First-principles data

Task: estimate the r2SCAN + harmonic transition-state theory result for Ar migration by the interstitial mechanism in Mo [Im-3m] (remark: not checked against measurements; most of the impurity would be trapped at vacancies, so a measured diffusivity would be lower).
Answer: log₁₀ D (D in m²/s) at 100 °C -9.8, log₁₀ D (D in m²/s) at 400 °C -8.6, log₁₀ D (D in m²/s) at 800 °C -8.1, diffusion Ea (local Arrhenius slope, 400 °C) 0.19 eV and log10 of the diffusion pre-exponential factor D0 (m²/s) at 400 °C -7.2